Q: What does r²SCAN+rVV10 give for La$_{3}$NiBi (Pnma)?
A: The ρλ product along the least favorable axis is 242 ×10⁻¹⁶ Ω m².

Q: What does r²SCAN give for Nb3PdCu (I4mm)?
A: The ρλ product along the least favorable axis is 27.7 ×10⁻¹⁶ Ω m².

Q: What does r²SCAN give for CaPdZnSn$_{2}$ (I$\bar{4}$m2)?
A: The ρλ product along the least favorable axis is 17.4 ×10⁻¹⁶ Ω m².

Task: estimate the r²SCAN result for CaSn5 (P6/mmm).
Answer: ρλ product along the least favorable axis 17.8 ×10⁻¹⁶ Ω m²

Task: estimate the r²SCAN result for Zr$_{2}$FeZn$_{3}$ (R$\bar{3}$m).
Answer: ρλ product along the least favorable axis 18.0 ×10⁻¹⁶ Ω m² and current spin polarisation P 37 %

Task: estimate the r²SCAN result for Ag2Ga3 (C2/c).
Answer: ρλ product along the least favorable axis 15.6 ×10⁻¹⁶ Ω m²

Task: estimate the r²SCAN result for Pd8Sb (I4/mmm).
Answer: ρλ product along the least favorable axis 9.82 ×10⁻¹⁶ Ω m²

Q: What does r²SCAN give for La2Pt6Sb (C2/m)?
A: The ρλ product along the least favorable axis is 29.6 ×10⁻¹⁶ Ω m².